Task: estimate the GGA-PBEsol result for RhCuAl2 [Pmmm] (using the AgCuAl2 cell parameters).
Answer: near-Fermi-level density of states (DOS, window half-width ≈ 0.2 eV) 0.344 states/eV per atom and mean magnitude of the group velocity on the Fermi surface 7.565 10⁵ m/s

Task: estimate the HSE12+SOC result for TiZrGe [I4/mmm] (using the TiVGe cell parameters).
Answer: near-Fermi-level density of states (DOS, window half-width ≈ 0.2 eV) 0.339 states/eV per atom

Q: What does r²SCAN give for Mo3TiC2Ge2 [P3m1] (using the Nb3TiC2Ge2 cell parameters) (remark: doubtful)?
A: The near-Fermi-level density of states (DOS, window half-width ≈ 0.2 eV) is 0.433 states/eV per atom.

Q: What does LDA give for Ni2CuZn5 [I4/mmm]?
A: The near-Fermi-level density of states (DOS, window half-width ≈ 0.2 eV) is 0.383 states/eV per atom.

Task: estimate the HSE12s result for Zr2CuAl [I4/mmm].
Answer: near-Fermi-level density of states (DOS, window half-width ≈ 0.2 eV) 0.484 states/eV per atom and mean magnitude of the group velocity on the Fermi surface 3.906 10⁵ m/s

Task: estimate the GGA-PBEsol result for Ca4Ga2Al [R-3m].
Answer: near-Fermi-level density of states (DOS, window half-width ≈ 0.2 eV) 0.553 states/eV per atom, polycrystalline shear modulus in the Voigt-Reuss-Hill approximation 21.63 GPa, VRH-averaged elastic modulus E 53.20 GPa, elastic stiffness c11 63.80 GPa, elastic stiffness c12 28.00 GPa and elastic stiffness c13 11.01 GPa

Q: What does SOGGA give for LaIrZn [P-6m2] (ε_[1-100] = +1.6%, uniaxial)?
A: The near-Fermi-level density of states (DOS, window half-width ≈ 0.2 eV) is 0.476 states/eV per atom, the mean magnitude of the group velocity on the Fermi surface is 4.201 10⁵ m/s, the E(ε) − E(0) is 0.222 meV per atom and the axial stress under uniaxial loading (tensile positive) is 0.034 GPa.

Q: What does HSE give for FePtPdNi5 [P4/mmm]?
A: The near-Fermi-level density of states (DOS, window half-width ≈ 0.2 eV) is 0.358 states/eV per atom, the near-E_F spin polarization is -36.26 % and the maximum atom-resolved spin moment is 3.525 μB.

Task: estimate the HISS result for K [Im-3m] (biaxial ε_∥ = -2%, (001) plane).
Answer: near-Fermi-level density of states (DOS, window half-width ≈ 0.2 eV) 0.666 states/eV per atom and mean magnitude of the group velocity on the Fermi surface 9.435 10⁵ m/s

Q: What does PBEsol+SOC give for Sr2CoAuP2 [P-6m2]?
A: The near-Fermi-level density of states (DOS, window half-width ≈ 0.2 eV) is 0.559 states/eV per atom and the max. abs. orbital moment on a single atom is 0.113 μB.

Task: estimate the r2SCAN+SOC result for BaPdLiIn [R3m].
Answer: near-Fermi-level density of states (DOS, window half-width ≈ 0.2 eV) 0.803 states/eV per atom and mean magnitude of the group velocity on the Fermi surface 3.710 10⁵ m/s

Q: What does GGA-PBEsol give for Hf2PdSi2 [Immm]?
A: The near-Fermi-level density of states (DOS, window half-width ≈ 0.2 eV) is 0.537 states/eV per atom.